r2SCAN+rVV10 predicts that the (102) surface of RhBi3 (Pnma) has a γ_surf of 0.47 J m-2.

r2SCAN+rVV10 predicts that tetragonal ordered Mg0.25Hg0.25Zn0.5Se (No. 121) has a shear modulus μ of 21 GPa and an E-modulus of 55 GPa.